Simulation summary

formula	case	functional	remark	lowest principal value of the static dielectric constant κ	second-largest principal static dielectric constant	maximum static dielectric eigenvalue ε_max
SrTiO3 with the perovskite structure	(110) film at -2% biaxial strain, space group Imm2, pseudocubic axes a ≤ b, single domain at 0 K and fixed strain	GGA-PBEsol	the same calculation in r2SCAN+rVV10 missed its lab check; functionals disagree over twofold along one direction; functionals disagree on whether it's polar; the cell is polar, so this may be a frozen ferroelectric's response; omits the quantum motion that keeps real SrTiO3 non-polar	139	338	510
Al-substituted rutile TiO2 (16-f.u. supercell, 2 Al_Ti, 1 oxygen vacancy)	+2% biaxially strained (100) film, most stable arrangement identified, space group P1, axes as in ideal rutile, single-domain state at constant strain and 0 K	DFT-LDA	the same calculation in r2SCAN+rVV10 missed its lab check; the rutile cell can't hold a distortion that may lower it; the cell is polar, so this may be a frozen ferroelectric's response; undoped rutile TiO2 comes out much too soft	67.4	102	165
perovskite BaSnO3	(111) film at -2% biaxial strain, space group C2/c, pseudocubic axes a ≤ b ≤ c, single domain at 0 K and fixed strain	DFT-LDA	not checked against measurements; its symmetry isn't settled	17.4	17.9	19.6
8-formula-unit perovskite SrTiO3 cell containing 2 Sc in place of Ti and 1 vacant O site	lowest-energy configuration found, zero stress, space group P1, pseudocubic axes a ≤ b ≤ c, single-domain response at 0 K and constant strain	r2SCAN+rVV10 with PBEsol's Born charges and ε∞	this method missed its lab check; a very soft mode makes the permittivity uncertain along one axis; the cell is polar, so this may be a frozen ferroelectric's response; omits the quantum motion that keeps real SrTiO3 non-polar	87.8	128	207
Hf-substituted rutile TiO2 (1 Hf_Ti per 8-f.u. cell)	(110) film biaxially strained by +2%, C2/m structure, indexed on the parent rutile cell with a ≤ b, single domain, clamped at constant strain, 0 K	r2SCAN+rVV10 with PBEsol's Born charges and ε∞	this method missed its lab check; functionals disagree on whether it's polar; for one orientation of the dopants; its symmetry isn't settled; undoped rutile TiO2 comes out much too soft	108	600	4330
rutile TiO2 with 1 Al for Ti and 1 interstitial H in 8 formula units	lowest arrangement found, (101) film clamped to the lattice of IrO2, space group P1, the ideal rutile cell's axes, single domain at 0 K and fixed strain	DFT-LDA	the same calculation in r2SCAN+rVV10 missed its lab check; for one orientation of the dopants; undoped rutile TiO2 comes out much too soft	68.8	119	136
Hf-substituted perovskite SrTiO3 (1 Hf on Ti sites per 8 formula units)	stress-free, space group R3, pseudocubic axes a ≤ b ≤ c, single domain at 0 K and fixed strain	r2SCAN+rVV10 with PBEsol's Born charges and ε∞	this method missed its lab check; the cell is polar, so this may be a frozen ferroelectric's response; omits the quantum motion that keeps real SrTiO3 non-polar	84.7	125	125
perovskite SrTiO3 with 1 Hf for Ti in 4 formula units	(001) film at 0% biaxial strain, space group P1, pseudocubic axes a ≤ b, single domain at 0 K and fixed strain	GGA-PBEsol	the same calculation in r2SCAN+rVV10 missed its lab check; for one orientation of the dopants; the cell is polar, so this may be a frozen ferroelectric's response; omits the quantum motion that keeps real SrTiO3 non-polar	51.5	76.6	95.4
perovskite-type SrTiO3 in which sodium replaces 1 of the strontium atoms and fluorine replaces 1 of the oxygen atoms in 8 formula units	lowest-energy configuration found, relaxed at zero stress, space group Cm, pseudocubic axes a ≤ b ≤ c, single domain, clamped, 0 K	r2SCAN+rVV10 with PBEsol's Born charges and ε∞	this method missed its lab check; functionals disagree over twofold along one direction; the cell is polar, so this may be a frozen ferroelectric's response; omits the quantum motion that keeps real SrTiO3 non-polar	85.8	178	179
perovskite SrTiO3 with 4 Ca for Sr in 8 formula units	one quasi-random cell, (001) film at +1% biaxial strain, space group Pm, pseudocubic axes a ≤ b, single domain at 0 K and fixed strain	r2SCAN+rVV10 with PBEsol's Born charges and ε∞	this method missed its lab check; the perovskite cell's tilts and polarity may come from its cation order; for one orientation of the dopants; the cell is polar, so this may be a frozen ferroelectric's response; omits the quantum motion that keeps real SrTiO3 non-polar	35.1	96.6	199
Si-substituted rutile TiO2 (1 Si_Ti per 8-f.u. cell)	single-domain (110)-oriented film, pseudomorphic on IrO2, Cm symmetry, axes of the ideal rutile cell with a ≤ b, at 0 K and constant strain	DFT-LDA	the same calculation in r2SCAN+rVV10 missed its lab check; for one orientation of the dopants; the cell is polar, so this may be a frozen ferroelectric's response; undoped rutile TiO2 comes out much too soft	43.4	58.1	62.4
rutile (001) TiO2/GeO2 SL	3 and 1 cation planes in turn, stress-free, space group Amm2, the ideal rutile cell's axes a ≤ b, single domain at 0 K and fixed strain	DFT-LDA	the same calculation in r2SCAN+rVV10 missed its lab check; the cell is polar, so this may be a frozen ferroelectric's response; undoped rutile TiO2 comes out much too soft	48.1	66.4	105